A pair made of a N vacancy and Ti substituting for Si in β-Si₃N₄ (P6₃/m) (at the N site with 3 Si neighbors (average distance 1.74 Å), spin moment 1 μB in the -2 charge state and 2 μB in the -3 charge state) was studied in HSE06 + one-dimensional multiphonon theory (remark: the spin is unsure; the repulsion is overstated; such values missed their lab check badly, and real capture can be far faster), where its direct multiphonon capture cross-section at 300 K (electron capture at charge -2) equals 2.6e-21 cm², its direct multiphonon capture cross-section at 150 K (electron capture at charge -2) equals 6.9e-23 cm², its direct multiphonon capture cross-section at 450 K (electron capture at charge -2) equals 1.5e-20 cm², its direct multiphonon capture coefficient at 300 K (electron capture at charge -2) equals 3.6e-14 cm³/s and its activation energy of the capture cross-section near 300 K (electron capture at charge -2) equals 0.12 eV. Within r²SCAN+rVV10//rev-vdW-DF2, Si3H8 adsorbed on Si-terminated Mo3Si(110) precovered with 5.9 I per nm² (1.35 nm² cell) (remark: a rough estimate, and no saddle) is found to have an energy to press the molecule through the layer, relative to the gas of 0.74 eV. Within harmonic transition-state theory on optB88-vdW//rev-vdW-DF2, the elementary step HI* → H* + I* on the (111) surface of NiSi terminated by both Ni and Si, pre-covered with 6.0 I per nm² (surface cell area 1.16 nm²) (remark: the same calculation in rev-vdW-DF2 missed its lab check on clean surfaces' barriers) is found to have a log10 of the reaction probability per collision from the gas (300 °C, if the layer doesn't block it) of -6.3. Within HISS, a pair made of a Ga vacancy and Mg substituting for Ga in wurtzite GaN (spin magnetic moments of 2 and 1 μB in charge states -2 and -3, respectively) (remark: the pair isn't bound at some charges) is found to have a mass-weighted displacement ΔQ between the charge states (-2/-3) of 1.78 amu^½ Å and a largest displacement of an atom between the charge states (-2/-3) of 0.12 Å. An ordered monolayer of the alcohol C8H18O (R-OH → RO* + H*, R = octyl, H* on a surface anion) on bare β-Ga2O3(010) (1.46 molecules per nm², 1 per cell) was studied in rev-vdW-DF2 (remark: this kind of calculation missed its lab check; such changes were mostly too negative; includes a rearrangement of the surface), where its change in work function on coating (the step in the vacuum level, with no band bending) equals -0.55 eV. An O atom (bonded to 1 In and 3 Zn; 3.96 Å from the defect) at an O vacancy holding one H (charge -1; as H on metal; the missing O was bonded to 1 In and 3 Zn; nearest metals Zn at 1.9 Å, Zn at 2.0 Å, Zn at 2.1 Å, In at 2.6 Å and Zn at 3.1 Å) in a-In-Zn-O (cation ratio In:Zn = 1:5) was studied in DFT (r2SCAN) (remark: not checked against measurements; a learned potential made the glass; metals trap two of the electrons, and in HSE06 such forms are almost never as stable as charge +1; without the cell's charged background, about 0.2 eV higher per unit of positive charge; with the core hole its sign may differ), where its initial-state O 1s binding-energy shift (relative to its element's mean in the defect-free film) equals -0.74 eV and its initial-state O 1s binding-energy shift (relative to the same atom without the defect) equals -0.03 eV. lithium and hafnium co-doped AlN, hexagonal BN-like polymorph with planarity enforced, 4.17% and 8.33% of cation sites respectively (no applied stress, one SQS realization with cell contents Al₄₂Hf₄Li₂N₄₈) was studied in HSE06 on r²SCAN+rVV10 geometries (remark: not checked against measurements), where its highest filled level relative to the wurtzite phase's (aligned at the anions) equals 0.50 eV and its lowest empty level relative to the wurtzite phase's (aligned at the anions) equals -0.26 eV. Within HSE06-D3(BJ)//r²SCAN+rVV10, the etch step *InF3 + *O + HF(g) + HF(g) → *InF3-F + *O-H + HF(g) (HF splitting its H-F bond over InF3 and O, with a second HF as the proton's relay) on fluorinated bixbyite In₂O₃(111), with 10.1 F per nm² (at a site with one In that starts bonded to O at 2.09, O at 2.17, O at 2.29, F at 2.11, F at 2.16 and F at 2.24 Å, 1.78 nm² cell) (remark: not checked against measurements; a higher saddle may lie on the way; a lower path may exist; a surface atom is also pulled from its site; the saddle covers only a later part of the step; the surface has many forms, and lower ones may exist) is found to have an activation barrier (from the adsorbed state) of 1.25 eV, a transition-state energy (relative to the separated reactants) of -0.01 eV and an overall barrier (largest rise from any state to a later one, desorption included) of 1.25 eV. the reaction Al(CH3)2Cl* → Al(CH3)2* + Cl* on Al/Sc-terminated Al3Sc(111) precovered with 2.5 (MeCp) per nm² (surface cell area 2.03 nm²) was studied in optB88-vdW//rev-vdW-DF2 (remark: the same calculation in rev-vdW-DF2 missed its lab check on clean surfaces' barriers; the surface itself rearranges; the layer rearranges into a higher form than its reference, and a lower one may exist; may include a further rebuilding of the surface), where its activation barrier from the adsorbed reactant equals 0.36 eV and its energy of the transition state relative to the gas-phase reactant equals -0.65 eV. Within G0W0@ωB97X-D3(BJ)//ωB97X-D3(BJ), gaseous RuF4 (name: ruthenium tetrafluoride) (remark: not checked against measurements) is found to have a binding energy of occupied level 13 (counted from the highest, with levels of like energy grouped) of 18.0 eV, a binding energy of occupied level 14 (counted from the highest, with levels of like energy grouped) of 18.3 eV, a binding energy of occupied level 15 (counted from the highest, with levels of like energy grouped) of 18.8 eV, a binding energy of occupied level 16 (counted from the highest, with levels of like energy grouped) of 19.0 eV, a binding energy of occupied level 17 (counted from the highest, with levels of like energy grouped) of 36.3 eV and a binding energy of occupied level 18 (counted from the highest, with levels of like energy grouped) of 37.0 eV. Within hybrid DFT (HSE06), Re substituting for Ga in ZB GaAs (most stable geometry for each charge state) is found to have a relaxation volume (charge +1, Fermi level at the valence band top) of 1.3 Å³, a relaxation volume (charge +1, Fermi level at the conduction band bottom) of 20.0 Å³, a slope of the formation energy with tensile biaxial strain in the (001) plane (charge +1, Fermi level at the valence band top) of -7 meV/% and a slope of the formation energy with tensile strain under uniaxial stress along [110] (charge +1, Fermi level at the valence band top) of -3 meV/%. Within hybrid DFT (HSE06), a pair made of Si substituting for Al and Be substituting for Al in wurtzite AlN (charge +1, spin 1/2, about Cs symmetry, nucleus: N with 4 Al at 1.89 Å, 2.89 Å from the atom with the most spin) is found to have a net p spin on the atom (in its PAW sphere) of 0.033 electrons. Within r²SCAN+rVV10, a surface O atom (bonded to Hf, and to C of the adsorbate; 0.2 Å above the adsorbate-free surface's top heavy atom) beside intact adsorbed hexafluoroacetylacetone (enol) on clean m-HfO₂(001) (adsorbate coverage of 0.95 per nm²) (remark: the surface is metastable, as it has a lower form; at best metastable, as a reacted form is lower; a bond of the surface opens) is found to have a bond length O-Hf of 2.07 Å and a bond length O-C (to the adsorbate) of 1.35 Å. An O atom (bonded to 1 In, 1 Ga and 1 Zn; 3.17 Å from the defect) at an O vacancy (charge +2; the missing O was bonded to 2 Ga and 1 Zn; nearest metals Zn at 2.1 Å, Ga at 2.3 Å, Ga at 2.9 Å, Ga at 3.0 Å and Zn at 3.7 Å) in amorphous In-Ga-Zn oxide (In:Ga:Zn = 1:2:1) was studied in DFT (r2SCAN) (remark: such values missed their lab check; a learned potential made the glass; the sign means little, as η is near 1), where its quadrupole coupling C_Q of ¹⁷O equals -4.99 MHz and its field-gradient asymmetry η equals 0.94. Within HSE06-D3(BJ) on r²SCAN+rVV10 geometries, an antiparallel two-layer stack with HfS₂ below, MgCl₂ above and atomic planes ordered AbC BaC from the bottom up (sites labeled bottom to top, uppercase for anions and lowercase for cations, strained to the same lattice parameter) (remark: not checked against measurements; sensitive to the layer spacing, which this method didn't relax) is found to have an energy relative to AbC AcB stacking of 8.12 meV per unit cell. An O atom (bonded to 4 Ga; to 3 Ga without the defect; 3.62 Å from the defect) at an O vacancy with two H 2.7 and 4.2 Å away (charge +2; as one H on metal and a hydroxyl; the missing O was bonded to 3 Ga; the metals nearest to the vacant site are Ga at 2.0 Å, Ga at 2.1 Å, Ga at 2.4 Å, Ga at 2.8 Å and Ga at 3.4 Å) in a-Ga-Zn-O (cation ratio Ga:Zn = 5:1) was studied in DFT (r2SCAN) (remark: such values missed their lab check; a learned potential made the glass), where its quadrupole coupling C_Q of ¹⁷O equals 2.30 MHz and its field-gradient asymmetry η equals 0.67. An O atom (bonded to 4 Zn at 1.91 to 2.08 Å) in amorphous Ga-Zn oxide (Ga:Zn = 1:5) (defect-free, quenched sample 6) was studied in LAK on r²SCAN geometries (remark: such values missed their lab check; a learned potential made the glass; the sign means little, as η is near 1), where its quadrupole coupling C_Q of ¹⁷O equals 2.25 MHz. A pair made of an O vacancy and Si substituting for Al in rhombohedral perovskite LaAlO₃ (most stable geometry for each charge state) was studied in DFT (r2SCAN) (remark: rough, as the host's stress is far from linear; the pair may not be bound; not checked against measurements), where its relaxation volume (charge +2, Fermi level at the valence band top) equals -3.2 Å³ and its relaxation volume (charge +2, Fermi level at the conduction band bottom) equals -5.1 Å³. Within r²SCAN-D4//ωB97X-D3(BJ), the reactant complex of the gas-phase oxidative addition Ir(hfac)(CO) + CH3OH → IrH(CH3O)(hfac)(CO) (singlet; hfac: hexafluoroacetylacetonate) (remark: not checked against measurements) is found to have an enthalpy at 298 K relative to the separated reactants of -157.7 kJ/mol. The band of the rock of CH3 bonded to Si (mixed with the antisymmetric Si-C stretch of CH3 bonded to Si; the 3rd highest in wavenumber of 3 such; 2 modes per cell) at the reacting site before the step O-SiMe3* + MoO2Cl2 → O-MoO2Cl* + SiMe3Cl (earlier: SiMe3(NMe2) binds at O-H and loses NMe2 as HNMe2) on α-cristobalite SiO₂(101) surface with 4.9 single silanol groups per nm² (cell area 1.6 nm²) was studied in r²SCAN+rVV10 (remark: such values missed their lab check in r2SCAN+rVV10; less sure, as it couples to atoms that were held), where its harmonic wavenumber (intensity-weighted mean) equals 666 cm-1 and its harmonic wavenumber with D in place of H equals 502 cm-1. Within rev-vdW-DF2, breakdown of CCHCHCHCO already adsorbed on iridium (100) into CHCHCHC* and CO* (remark: this method missed its lab check) is found to have an activation barrier from the adsorbed reactant of 0.25 eV. Within HSE06 on r²SCAN+rVV10 geometries, a free-standing (101) film of 6 cation layers cut from polar orthorhombic (Pca21) ZrO2 (polar axis c, with 1 × (F⁻ added on the positive face and O replaced by F on the negative face) per 37 Å² cell) (remark: not checked against measurements; the bare film is only metastable) is found to have an energy change from the bare film (per pair of charges put on the faces, taking up HF and giving off H2O, negative if favorable) of -3.537 eV and a change in ionisation energy from the bare film (from the bulk band edge, mean of both faces) of 0.78 eV. Within HISS, Y substituting for Si in 4H-SiC (P6₃mc) (at the k site of Si, total magnetic moment 1 μ_B for q = 0 and 0 μ_B for q = -1) (remark: from an extrapolated curve; such barriers missed their lab check, and real ones can be far lower) is found to have a classical capture barrier from the configuration-coordinate curves (hole capture at charge -1) of 0.15 eV. An O atom (bonded to 1 In and 3 Zn; 2.97 Å from the defect) at an O vacancy holding one H (charge -1; as H on metal; the missing O was bonded to 2 In, 1 Ga and 1 Zn; nearest metals Ga at 1.8 Å, In at 2.1 Å, In at 2.2 Å, Zn at 2.2 Å and In at 3.5 Å) in a-In–Ga–Zn–O with cation ratio In:Ga:Zn = 5:1:3 was studied in LAK on r²SCAN geometries (remark: such values missed their lab check; a learned potential made the glass; it may ionize in a larger cell; metals trap two of the electrons, and in HSE06 such forms are almost never as stable as charge +1; the sign means little, as η is near 1), where its quadrupole coupling C_Q of ¹⁷O equals 2.58 MHz. Within hybrid DFT (HSE06), Sb substituting for Y in cubic Y₂O₃ (Y site in a shell of 6 O, mean radius 2.28 Å, charge states 0 and -1 with net moments of 0 μB and 1 μB respectively, the 0 state being metastable) (remark: one charge is never the lowest (negative U); one vibration describes it poorly; such values missed their lab check) is found to have a Huang Rhys factor (charge 0, from the geometry of charge -1) of 69, an effective phonon energy (charge 0, along the 0/-1 configuration coordinate) of 24 meV and an effective phonon energy (charge -1, along the 0/-1 configuration coordinate) of 21 meV. A metal with a share of the trapped electrons at interstitial H (charge -1; with two electrons trapped on metals) in amorphous InGaZnO4 of low density (5.24 g/cm³) was studied in LAK ΔSCF on r²SCAN geometries (remark: not checked against measurements; a learned potential made the glass; most sites include a lasting rearrangement of the glass; most sites are probably less stable than at charge +1), where its scatter (1σ) of the core-level Ga 2p binding-energy shift (over 11 sites where that is Ga) equals 0.18 eV. Within ωB97M-V//r²SCAN+rVV10, the ligand transfer F* + BBr3 → Br* + BFBr2, which hands Br to a top Zn atom (originally bonded to 5 F) on ZnF2(110) (1.65 nm² cell) (remark: not checked against measurements) is found to have an adsorption energy before reaction (negative if bound) of -1.52 eV, a reaction energy (from the separated reactants to the adsorbed products, before desorption) of -1.32 eV and a reaction energy (from the separated reactants to the separated products, in the surface's lowest form found) of -1.16 eV. An O atom (bonded to 2 Ga and 2 Zn; 3.75 Å from the defect) at interstitial H (charge -1; as a hydroxyl; nearest metals Zn at 2.4 Å, Zn at 2.5 Å, Ga at 2.6 Å, Zn at 2.7 Å and Ga at 3.2 Å) in amorphous Ga-Zn oxide (Ga:Zn = 1:2) was studied in LAK on r²SCAN geometries (remark: such values missed their lab check; a learned potential made the glass; the structure isn't a minimum in HSE06; metals trap two of the electrons, and in HSE06 such forms are almost never as stable as charge +1; includes a lasting rearrangement of the glass), where its quadrupole coupling C_Q of ¹⁷O equals -2.92 MHz. Y substituting for Hf in hafnon (HfSiO₄) (charge 0, spin 1/2, about C1 symmetry, nucleus: Hf with 8 O at 2.04 to 2.29 Å, 2.11 Å from the atom with the most spin) was studied in r²SCAN on HSE06 geometries (remark: the defect's images may have set the spin's place; the isotropic part lacks core polarization), where its isotropic ¹⁷⁷Hf hyperfine coupling a equals -15.7 MHz and its axial ¹⁷⁷Hf hyperfine coupling b (A∥ = a + 2b) equals -0.59 MHz. Within DFT (r2SCAN), a pair made of an Al vacancy and C substituting for Al in corundum (Al₂O₃) (C1 defect of charge +2, with weakly broken C3 symmetry) (remark: the ground state's spin is unsure) is found to have a mean distance from C to 3 O neighbours (for the defect's C) of 1.290 Å and a net spin moment of 4 μB. Within BEEF-vdW on rev-vdW-DF2 geometries, an ordered monolayer of the amine C4H11N (R-NH2 → RNH2*, R = butyl) on clean RuAl(110) surface (remark: this kind of calculation missed its lab check; r2SCAN+rVV10's magnetism here may be an artefact) is found to have a packing density with the lowest energy per molecule (out of 3.19, 3.99 and 5.32) of 3.19 molecules/nm². Within r²SCAN-D4//ωB97X-D3(BJ), gas-phase ligand exchange between SnH(CH₃)₃ and AlH₃ to form SnH₂(CH₃)₂ and AlH₂(CH₃) (remark: not checked against measurements) is found to have a reaction enthalpy at 298 K of -24.0 kJ/mol.